Calculated properties

freestanding 2H-phase WSe2 monolayer with one W atom replaced by Ta under 4% in-plane biaxial tension by hybrid DFT (HSE06) (remark: such sites, shapes and spins missed their lab check) -> distance from the Ta atom to its nearest neighbour, Se (charge +1) 2.59 Å, Bader charge of the Ta atom (charge +1) 1.72 e, net spin moment (charge 0) 1 μB, distance from the Ta atom to its nearest neighbour, Se (charge 0) 2.60 Å, Bader charge of the Ta atom (charge 0) 1.70 e, net spin moment (charge -1) 0.0 μB